With r2SCAN, we obtain for simple cubic Ge [Pm3̄m] a mean density of states in a window of roughly ±0.2 eV centred on EF of 0.438 states/eV per atom, an average vF of 14.69 10⁵ m/s, an arithmetic mean of the Voigt and Reuss shear moduli of 30.69 GPa, a VRH Young's modulus of 81.78 GPa, a single-crystal elastic constant C11 of 169.7 GPa and a single-crystal elastic constant C12 of 37.07 GPa. Measurements on Ge (Fd-3m) find a shear modulus of 54.8 GPa and a Young's modulus of 138 GPa.
Calculations on K₄CdP₂ [R3̄m] (-1.6% uniaxial strain along [11-20]) with HSE06@PBE yield a calculated band gap of 1.45 eV.
With PBE, we obtain for rutile TiO₂ [P4₂/mnm] a crystallographic density Dx of 4.135 g/cm3, an average nearest-neighbor distance of 1.962 angstrom, a length of lattice vector a of 4.648 angstrom, a c-axis length of 2.970 angstrom and a min. NN distance for Ti of 1.962 angstrom. Experimentally, it has a density of 4.25 g/cm³ (rutile) and a = 4.59 Å (tP6).
With SevenNet-l3i5 (machine-learned potential), we obtain for NiAuSn₈ [C222] (+2% biaxial strain in the (001) plane) an energy difference ΔE with respect to the unstrained lattice of 3.263 meV atom⁻¹ and an average in-plane stress (tensile positive) of 1.024 GPa.
Calculations on LiNbO3-type MgSiO₃ with LDA yield an orientationally averaged effective hole mass (harmonic average) of 1.786 m₀.
With HSE06, we obtain for ordered Hf₀.₅Ti₀.₅O₂ [I4̄m2] a calculated smallest valence-to-conduction band gap at the same k-point of 4.080 eV.
Calculations on ordered W₀.₈₇₅Mo₀.₁₂₅ [C2/m] with SCAN yield a mean density of states in a window of roughly ±0.2 eV centred on EF of 0.436 states/eV per atom.
Calculations on La₃LuO₆ [Cm] with MACE-MPA-0 (machine-learned potential) yield a volume of 15.8 Å³/atom.